DFT results

| Formula | Space group | System | Method | Remark | Result |
|---|---|---|---|---|---|
| Ru3Si | Fm-3m | - | vdW-DF2 | - | mean density of states in a window of roughly ±0.2 eV centred on EF 1.311 states/eV per atom; avg. Fermi velocity vF 2.355 10⁵ m/s; spin polarization P close to the Fermi level 7.31 %; maximum local spin moment 0.956 Bohr magnetons |
| VMnCa2O6 | P4/mmm, #123 | - | DFT-PBEsol | - | mean density of states in a window of roughly ±0.2 eV centred on EF 0.206 states/eV per atom; spin polarization P close to the Fermi level -27.39 %; maximum local spin moment 2.440 Bohr magnetons |
| ReMoTe4 | - | freestanding sheet | DFT (LDA) | - | mean density of states in a window of roughly ±0.2 eV centred on EF 0.352 states/eV per atom |
| CoRuMo2 | P3m1, #156 | - | DFT-PBEsol | doubtful: the average over energy may be far from the value at the Fermi level itself, and can even change the other way | mean density of states in a window of roughly ±0.2 eV centred on EF 1.033 states/eV per atom |
| PtIr3Cu6 | P-6m2, #187 | at 8 GPa | PBE+D3(BJ)-ATM | - | mean density of states in a window of roughly ±0.2 eV centred on EF 0.919 states/eV per atom |
| Fe2CaSrO6 | P4/mmm, #123 | - | PBEsol+U | - | mean density of states in a window of roughly ±0.2 eV centred on EF 0.201 states/eV per atom; spin polarization P close to the Fermi level 28.83 %; maximum local spin moment 3.731 Bohr magnetons |
| CrNbC | P3m1, #156 | - | PW91 | - | mean density of states in a window of roughly ±0.2 eV centred on EF 0.478 states/eV per atom; avg. Fermi velocity vF 3.783 10⁵ m/s |
| ZnPtY2 | P4/mmm, #123 | - | DFT-PBEsol | - | mean density of states in a window of roughly ±0.2 eV centred on EF 0.607 states/eV per atom; avg. Fermi velocity vF 4.557 10⁵ m/s; shear modulus (VRH average) 39.25 GPa; Young's modulus (Voigt–Reuss–Hill average) 102.3 GPa; elastic stiffness coefficient c11 139.7 GPa; elastic stiffness coefficient c12 71.64 GPa |